First-principles data

HSE06-D3(BJ)//r2SCAN+rVV10 with a ωB97M-V cluster correction predicts that the etch step (*Si)2SiBr2 + HBr(g) → (*Si)SiBr3 + *SiH (HBr breaking the Si-Si back bond; once the site has reacted with 1 HBr) on Si(100)-(2×1):H with one H per dimer atom (simulation box with 1.18 nm² in-plane area) (remark: not checked against measurements) has an adsorption energy ΔE$_{ads}$ of the unreacted species (more negative = more strongly bound) of -0.19 eV and a reaction energy from separated reactants to product of -0.61 eV. RPBE//r2SCAN+rVV10 predicts that the reaction O-Si(nPr)(OMe)2* + H → O-Si(nPr)(OMe)* + MeOH (ligand's removal by a hydrogen atom; following O-H* + Si(nPr)(OMe)3 → O-Si(nPr)(OMe)2* + MeOH; the grafted Si is bonded to one O of the surface) on α-cristobalite SiO$_{2}$(101) with single silanols (one OH per surface Si) at 4.9 per nm² (slab model with a 1.63 nm² lateral cell) (remark: not checked against measurements) has an E$_{ads}$ of the unreacted molecule (negative = bound) of 0.05 eV, an overall reaction energy, from separated reactants to separated products of 0.09 eV, a reaction energy ΔE, separated reactants → adsorbed products (before desorption) of 0.08 eV and an energy of desorption of the gaseous product of 0.01 eV. RPBE//r2SCAN+rVV10 gives the etch step HF(g) → F (on 1 Ti) + H (on 1 O) (HF splitting its H-F bond, starting over Ti and O) on hydroxylated anatase TiO2(001), with 4.7 terminal OH per nm² (1.28 nm² cell) (remark: not checked against measurements) an adsorption energy E$_{ads}$ prior to reaction, with negative values for exothermic adsorption of -0.03 eV and a reaction energy from the separated reactants to the product of 0.00 eV. r2SCAN+rVV10 gives the reaction O-H* + SiMe3(NMe2) → O-SiMe3* + HNMe2 (first ligand exchange) on hydroxylated bixbyite Y$_{2}$O$_{3}$(111) with 3.1 bridging OH/nm² (slab model with a 1.94 nm² lateral cell) (remark: not checked against measurements) an E$_{ads}$ of the unreacted molecule (negative = bound) of -0.84 eV, an overall reaction energy, from separated reactants to separated products of -1.12 eV, a reaction energy ΔE, separated reactants → adsorbed products (before desorption) of -2.10 eV and an energy of desorption of the gaseous product of 0.98 eV.